Formula, Symmetry, Case, Method, Remark, Direction-averaged in-plane stress σip (positive for tension) [GPa]
SnPb2Si3Ge6, P31m, -2.4% biaxial strain in the (0001) plane, r²SCAN, -, -3.769
SnGeSi₂O₈, "Imm2, orthorhombic", "biaxial ε∥ = +2.4%, (100) plane", PBEsol, -, 13.53
Ge₃N₄, "P31c, trigonal", "biaxial ε∥ = -1.5%, (11-20) plane", PBEsol, -, -5.014
zinc-blende ZnS, F-43m, +1% biaxial strain in the (111) plane, PBEsol, doubtful, 1.371
C, "Fd-3m, cubic", "biaxial ε∥ = +3.6%, (001) plane", PBEsol, -, 37.19
Al₃Cu, "R-3m, rhombohedral", "biaxial ε∥ = +1.5%, (11-20) plane", PBE, doubtful, 2.231
SiGe, Pmm2, +3% biaxial strain in the (001) plane, LDA, -, 4.104
Sn₂Ge₅Si, "P3m1, trigonal", "biaxially strained by -2.4% in the (0001) plane, cell otherwise fixed", PBEsol, -, -4.210
chalcopyrite ZnSiAs₂, "I-42d, tetragonal", "biaxial ε∥ = -3%, (100) plane", PBEsol, doubtful, -4.064
Ni₂PrB₂C, "I4/mmm, tetragonal", "biaxially strained by +2.4% in the (110) plane, cell otherwise fixed", PBEsol, -, 9.151
LaFe4P12, Im-3, +2.25% biaxial strain in the (001) plane, r²SCAN+rVV10, -, 7.962
ZnCd₂Te₃, "I-4m2, tetragonal", "biaxial ε∥ = -3%, (001) plane", PBE, -, -1.473
CuSrSb, "P6₃/mmc, hexagonal", "biaxial ε∥ = +1%, (0001) plane", PBEsol, doubtful, 1.452
WZn₄O₇, "F-43m, cubic", "biaxial ε∥ = -2%, (111) plane", LDA, -, -4.694
IrAgCuIn, Pmmm, -0.75% biaxial strain in the (001) plane, PBEsol, doubtful, -1.863
Cd2Zn6S7Se, P3m1, "+1.6% biaxial strain in the (0001) plane, other dimensions held", PBEsol, doubtful, 2.478